{"formula": "Ag-Au-Ga compound Ag3Au6Ga", "sg": "P21/m, no. 11", "xc": "r²SCAN", "zz component of the Ga electric-field-gradient tensor in its principal axis system [×10²¹ V/m²]": -4.59, "asymmetry parameter of the electric field gradient at Ga": 0.54, "abs(C_Q) for Ga [MHz]": 19.0, "highest ν_NQR(Ga) [MHz]": 9.93}
{"formula": "HfVGaN (hafnium vanadium gallium nitride)", "sg": "P-3m1, no. 164", "xc": "r²SCAN", "net spin moment [μB per atom]": 0.00}